Computed values

Task: estimate the RPBE//r²SCAN+rVV10 result for the removal of one surface atom as GeO(g) on Si0.5Ge0.5(100)-(2×1), with one Cl on each dimer atom, after adsorbing 6.5 O per nm² (1.23 nm² cell) (remark: not checked against measurements; a rebuilt layer, which a real surface needn't reach; an upper bound; one random arrangement of the alloy).
Answer: removal energy at the easiest site found, with any ligands taken from the surface 1.61 eV

Q: What does rev-vdW-DF2//r²SCAN+rVV10 give for the removal of one surface atom as CuH(g) on initially unpassivated copper (111) surface with hydrogen adsorbed to an areal density of 4.6 atoms/nm² (simulation cell with a 0.66 nm² cross-section parallel to the surface) (remark: not checked against measurements; an upper bound)?
A: The removal energy at the easiest site found, with any ligands taken from the surface is 3.84 eV.

Task: estimate the RPBE//r²SCAN+rVV10 result for the removal of one surface atom as SiH4(g) on Si(111), with one H on each top Si atom, after adsorbing 5.2 H per nm² (1.15 nm² cell) (remark: not checked against measurements; a rebuilt layer, which a real surface needn't reach; an upper bound).
Answer: removal energy at the easiest site found, with any ligands taken from the surface 1.98 eV

Task: estimate the RPBE//r²SCAN+rVV10 result for the removal of one surface atom as HfBr4(g) on hydroxylated monoclinic HfO2(001), with 7.6 bridging OH per nm², after replacing 5.7 OH per nm² by Br (1.05 nm² cell) (remark: not checked against measurements; an upper bound).
Answer: removal energy at the easiest site found, with any ligands taken from the surface 0.42 eV

Q: What does RPBE//r²SCAN+rVV10 give for the removal of one surface atom as AlH3(g) on initially unpassivated aluminum (100) surface with hydrogen adsorbed to an areal density of 9.4 atoms/nm² (simulation cell with a 1.27 nm² cross-section parallel to the surface) (remark: not checked against measurements; an upper bound)?
A: The removal energy at the easiest site found, with any ligands taken from the surface is 1.14 eV.

Task: estimate the rev-vdW-DF2//r²SCAN+rVV10 result for the removal of one surface atom as GaBr3(g) on InGaZnO$_4$ (amorphous, initially bare) after 2-for-1 substitution of Br for O at 3.4 O sites per square nanometer (simulation cell with a 1.16 nm² cross-section parallel to the surface) (remark: not checked against measurements; a rebuilt layer, which a real surface needn't reach; an upper bound; one patch of a glass that a learned potential made).
Answer: removal energy at the easiest site found, with any ligands taken from the surface 2.96 eV